zircon-type hafnium orthosilicate, vacancy-mediated F diffusion on the O sublattice, q=+3
functional: r²SCAN
remark: The guest and the vacancy have formal charges of one sign, so they may repel, and be kept together only by the definition; The r2SCAN search in 324 sites also met a path whose top is at only about 1.7 eV; this method missed its lab check
migration barrier (in all three dimensions): 2.44 eV

Sr9Cu2Zn4O14 (C2/m, No. 12), (20-1)-oriented surface, terminated by half a plane of Sr, with SrZn beneath, from the bulk band edges
functional: r²SCAN
ionization potential: 3.10 eV

Y2O2(CN2) (yttrium dioxymonocyanamide) (P-3m1, No. 164), (01-11)-oriented surface, O-terminated, with N beneath
functional: r²SCAN
outer atoms move out from slab middle (O): -0.04 Å

Ba2Cu2FeF12 (P-1), (001) surface, ending in half a plane of F over half a plane of F and Cu
functional: r²SCAN
tensile surface stress averaged over directions: 0.9 N/m